a-InZnO (In:Zn = 1:2), O atom (bonded to 4 Zn; to 1 In and 3 Zn without the defect; 3.96 Å from the defect) at interstitial H (charge -1; as a hydroxyl; nearest metals Zn at 2.4 Å, Zn at 2.4 Å, Zn at 2.4 Å, Zn at 2.4 Å and In at 2.5 Å) by r²SCAN (remark: such values missed their lab check; a learned potential made the glass; it may ionize in a larger cell; metals trap two of the electrons, and in HSE06 such forms are almost never as stable as charge +1) → ¹⁷O NMR quadrupolar coupling parameter C_Q 2.73 MHz, quadrupolar asymmetry 0.10
amorphous In-Ga oxide (In:Ga = 2:1), O atom (bonded to 3 In; 3.62 Å from the defect) at an O vacancy (charge +2; the missing O was bonded to 2 In and 1 Ga; nearest metals Ga at 2.1 Å, In at 2.3 Å, In at 2.4 Å, In at 3.4 Å and In at 3.6 Å) by r²SCAN (remark: such values missed their lab check; a learned potential made the glass) → ¹⁷O NMR quadrupolar coupling parameter C_Q 5.65 MHz, quadrupolar asymmetry 0.59